Simulation summary

Task: estimate the DFT (LDA) result for polar orthorhombic (Pca21) ZrO2 with Gd on 18.8% of the cation sites and compensating vacancies on 4.69% of the O sites (stress-free, one quasi-random Zr26Gd6O61 cell, single domain, axis 1 the long one and 3 along the polarization as counted from fluorite) (remark: not checked against measurements; the polar phase is strongly distorted; a more distorted form of the stress-free polar phase is lower; linear only in small strains).
Answer: e31 2.62 C m⁻², e32 0.25 C m⁻², e15 0.29 C m⁻² and e24 0.94 C m⁻²